First-principles data

AM05 run on In2Au3As5 in R3m finished: near-Fermi-level density of states (DOS, window half-width ≈ 0.2 eV) = 0.559 states/eV per atom